Within r2SCAN+rVV10, the (0 1 0) surface of monoclinic Si in P2_1/m (film thickness: 7.7 Å, termination: H) is found to have an E_vac − E_VBM of 5.3 eV.
Within vdW-DF3-opt2, the (1 1 0) surface of tetragonal Cd2OSe in I-42d (slab thickness = 7.9 Å) is found to have an E_vac − E_VBM of 5.7 eV.
Within PBEsol, a slab model of the (110) surface of PbZrF6 (roughly 9 Å in thickness, outermost F sites occupied by Cl) is found to have an E_vac − E_VBM of 7.7 eV.
Within r2SCAN+rVV10, the (100) surface of K3VO4 in I-42m (5.6 Å film) is found to have an E_vac − E_VBM of 3.9 eV.
Within TASK, the (0 0 1) surface of orthorhombic YbCoO3 in Pnma (slab thickness = 10.0 Å) (remark: 4f levels left out) is found to have an E_vac − E_VBM of 4.9 eV.
The (1 0 0) surface of tetragonal SrTe2 in I4/mcm (slab thickness = 6.9 Å) was studied in PBEsol+D3, where its E_vac − E_VBM equals 5.1 eV.
The (1 1 0) surface of cubic K3CrH6 in Fm-3m (slab thickness = 8.9 Å) was studied in r2SCAN+rVV10, where its E_vac − E_VBM equals 4.1 eV.
Within WC, the (1 0 0) surface of orthorhombic Ga5NPAs3 in Imm2 (slab thickness = 7.6 Å) is found to have an E_vac − E_VBM of 4.7 eV.
The (0 1 0) surface of monoclinic YWN3 in C2/m (slab thickness = 7.1 Å) was studied in r2SCAN+SOC, where its E_vac − E_VBM equals 4.8 eV.
The (110) surface of Cs2NbBr2I4 in C2/m (13.6 Å film) was studied in TASK, where its E_vac − E_VBM equals 3.6 eV.
Within TM, a sheet of SrInBF6 in P1 (2 layers) (remark: doubtful) is found to have an E_vac − E_VBM of 7.0 eV.
The (110) surface of SrScAgSSe2 in Cmcm (3.8 Å film) was studied in r2SCAN+D3(BJ)-ATM, where its E_vac − E_VBM equals 4.9 eV.